Zr<sub>2</sub>Br<sub>3</sub>Cl<sub>3</sub> in No. 189 / HSE06 / calculated min. direct gap: 1.09 eV / calculated E<sub>g</sub> (with SOC): 1.02 eV